{"formula": "TaNb2CO2", "sg": "Cm, no. 8", "xc": "DFT-PBE", "mean distance from the O site to its 6 nearest neighbours [Å]": 2.293}